Calculated properties

[DFT (PBEsol)] HgCdMgTe3(010) surface (Cm), thickness t = 4.6 Å: electron affinity χ = 3.5 eV